Computed values

compound  space group  method  result
C13H8BrN3O  P-1, triclinic  r2SCAN+rVV10  field gradient Vzz (O) -15.8 ×10²¹ V/m²; field gradient's asymmetry (O) 0.10; quadrupole coupling size (O) 9.77 MHz; highest NQR line (O) 2.92 MHz; field gradient Vzz (Br) 88.1 ×10²¹ V/m²; field gradient's asymmetry (Br) 0.02
La2(CN2)NBr  Cmmm, orthorhombic  HSE06  calculated band gap 2.63 eV
Pd9Pt2Bi  P4/mmm, tetragonal  r²SCAN  magnetisation 0.15 T; spin polarisation at Fermi level -36 %
Y3MgN  R-3c, rhombohedral  r²SCAN  resistivity times mean free path along worst axis 85.2 ×10⁻¹⁶ Ω m²
Ti2Ni2AlSb  I-42d, tetragonal  r²SCAN  elastic constant (C11) 254 GPa; elastic constant (C12) 84.0 GPa; elastic constant (C13) 82.0 GPa; elastic constant (C33) 248 GPa; elastic constant (C44) 82.6 GPa; elastic constant (C66) 82.3 GPa
ZrTaSi  Pnma  r²SCAN  states at the Fermi level per eV per atom of its element (Zr 4d) 0.61; states at the Fermi level per eV per atom of its element (Ta 5d) 0.73; states at the Fermi level per eV per atom of its element (Si 3p) 0.13
Y2FeGa3  P63/mmc, hexagonal  r²SCAN  mean Bader basin volume (Y) 16.4 Å³; mean Bader basin volume (Fe) 17.2 Å³; mean Bader basin volume (Ga) 20.8 Å³
Sr2Pd9Al16  Immm, orthorhombic  r²SCAN  elastic constant (C44) 56.5 GPa; elastic constant (C55) 65.5 GPa; elastic constant (C66) 46.2 GPa